{"formula": "CuZn6Al2", "sg": "C2/m", "xc": "r²SCAN", "worst-axis ρ_0λ [×10⁻¹⁶ Ω m²]": 13.6}
{"formula": "monoclinic AuGe₂Se₂", "sg": "C2/m", "xc": "r²SCAN+rVV10", "worst-axis ρ_0λ [×10⁻¹⁶ Ω m²]": 143}
{"formula": "orthorhombic MoIrPt₂", "sg": "Pmm2", "xc": "r²SCAN", "worst-axis ρ_0λ [×10⁻¹⁶ Ω m²]": 12.3}
{"formula": "tetragonal LaMnIrSi₂", "sg": "I-4m2", "xc": "r²SCAN", "worst-axis ρ_0λ [×10⁻¹⁶ Ω m²]": 34.7}